elementary step AlF3* + * → AlF2* + F* on W(110) | optB88-vdW//rev-vdW-DF2 (remark: this method puts whole depositions too far uphill) | reaction energy (each species adsorbed separately): 0.53 eV
amorphous Al2O3, reaction Al-O + NH3 → Al-NH2 + H-O of one molecule with one Al-O bond, at one 1.91 Å bond picked as typical, with the attacked Al bonded to 5 O, and the leaving O to 4 Al at angles of 91°, 92° and 156° to the bond | r²SCAN on r²SCAN+rVV10 geometries (remark: the same calculation in r2SCAN+rVV10 missed its lab check on reaction energies; a learned potential made the glass; other bonds change too; the search is unsure in glasses with a metal; the attacked bond doesn't fully break) | reaction energy (from the free gas and the empty glass, negative if favourable): 2.51 eV
formation of AlH3* and N(CH3)3* from AlH3(N(CH3)3)* on the Al3Ta(110) surface terminated by Al atoms | optB88-vdW//rev-vdW-DF2 (remark: this method puts whole depositions too far uphill) | reaction energy (each species adsorbed separately): -0.26 eV
bare Mo(110), reaction TiCl4 → TiCl2* + Cl* + Cl* (in which further bonds part too), 1.12 nm² cell | r²SCAN+rVV10 (remark: not checked against measurements; other bonds change too) | reaction energy (from the separated reactants to the adsorbed products): -4.16 eV
*CHCCHCCF2 → *CCCHCCF2 + *H on theta-CuAl2(001) (Al-terminated) | optB88-vdW//rev-vdW-DF2 (remark: not checked against measurements) | reaction energy (each species adsorbed separately): 0.46 eV
a-Si3N4 with an areal density of 4.3 per nm² for NH2 and 4.3 per nm² for NH, reaction N-H* + SiCl4 → N-SiCl3* + HCl, A = 1.16 nm² per cell | optB88-vdW//r²SCAN+rVV10 (remark: not checked against measurements; its edge-sharing tetrahedra may be unusually reactive; one patch of a glass that a learned potential made; the slab has a lower form) | reaction energy (from the separated reactants to the separated products): -0.63 eV
methylated amorphous SiO2 (a model of SiOCH), with 2.8 Si-CH3 and 1.4 OH per nm², reaction O-H* + MoO2Br2 → O-MoO2Br* + HBr, 1.45 nm² cell | optB88-vdW//r²SCAN+rVV10 (remark: not checked against measurements; one patch of a glass that a learned potential made; the slab may have a lower form) | reaction energy (from the separated reactants to the adsorbed products): -0.48 eV | reaction energy (from the separated reactants to the separated products): -0.10 eV | desorption energy of the gaseous product: 0.37 eV
CO2* decomposition into CO* and O* on ruthenium (0001) precovered with 9.8 CO nm⁻², in-plane cell area 1.02 nm² | rev-vdW-DF2 (remark: not checked against measurements) | reaction energy (each species adsorbed separately): -0.62 eV
reaction Ir(chd)* → Ir* + chd* on Ir(111), chd: 1,3-cyclohexadiene | RPBE//rev-vdW-DF2 (remark: this method puts whole depositions too far uphill) | reaction energy (each species adsorbed separately): 1.30 eV
Cu (111), bare, reaction [C5H9O2]* + HfCp(NMe2)3 → NMe2* + [C5H9O2]Hf(C5H5)(NMe2)2* (HfCp(NMe2)3 = (cyclopentadienyl)tris(dimethylamido)hafnium) at a full inhibitor layer of pivalic acid (bound by tBuCOOH → C5H9O2* + ½ H2; 3.4 per nm²), less one molecule per cell,, A = 1.48 nm² per cell | optB88-vdW//r²SCAN+rVV10 (remark: not checked against measurements; a product has no bond to the surface, and might desorb) | reaction energy (from the separated reactants to the adsorbed products): -1.33 eV
elementary step BCl2* + * → BCl* + Cl* on Rh(111) | rev-vdW-DF2 (remark: not checked against measurements) | reaction energy (each species adsorbed separately): -0.91 eV
clean TiN (100) facet, reaction [CH3O]* + Ru(tmm)(CO)3 → [CH3O]Ru(tmm)(CO)2* + CO (Ru(tmm)(CO)3 = tricarbonyl(trimethylenemethane)ruthenium) at a full inhibitor layer of trimethoxy(propyl)silane (bound by Si(nPr)(OMe)3 → SiC5H13O2* + CH3O*; 1.7 per nm²), less one molecule per cell,, A = 1.78 nm² per cell | rev-vdW-DF2//r²SCAN+rVV10 (remark: not checked against measurements) | reaction energy (from the separated reactants to the adsorbed products): 0.35 eV | reaction energy (from the separated reactants to the separated products): 0.62 eV
H-terminated Si(110) (one H per top-layer Si atom), reaction aniline → NHPh* + H* (by N-H scission, opening one of the surface's Si-Si bonds), A = 1.25 nm² per cell | HSE06-D3(BJ)//r²SCAN+rVV10 (remark: not checked against measurements) | reaction energy (from the separated reactants to the adsorbed products): -0.05 eV
reaction Mo((CH3)3CNH)(NH)* + H* → Mo(NH)* + (CH3)3CNH2* on Mo/N-terminated β-Mo2N(001) | RPBE//rev-vdW-DF2 (remark: this method puts whole depositions too far uphill; the program warned about an electronic state) | reaction energy (each species adsorbed separately): 1.03 eV
reaction Al(CH3CH(CH2)CH3)3* + TiCpCl3* → Al(CH3CH(CH2)CH3)3Cl* + TiCpCl2* on Al-terminated Al3Ti(110) | r²SCAN+rVV10//rev-vdW-DF2 (remark: this method puts whole depositions too far uphill; may include the slab's own magnetism) | reaction energy (each species adsorbed separately): -0.91 eV
*CHCHCO + *O → *CCHCO + *OH on Ni(111) | optB88-vdW//rev-vdW-DF2 (remark: not checked against measurements) | reaction energy (each species adsorbed separately): 0.30 eV
elementary step SiHN(C(CH3)(NCH3))(CH3)* → SiN(C(CH3)(NCH3))(CH3)* + H* on the nickel-terminated (100) surface of δ-Ni2Si (lattice parameters b < a < c) | rev-vdW-DF2 (remark: not checked against measurements; the surface itself rearranges) | reaction energy (each species adsorbed separately): 0.05 eV